First-principles data

Formula	Method	Trap depth E_t for the first electron [eV]	Optical ionization energy of the first trapped electron [eV]	Defect correlation energy U [eV]
fourfold vacancy beside Y in polar HfO2 at Δμ(O) = −2 eV	VASP (HSE06 single points, Freysoldt)	2.32	3.64	0.378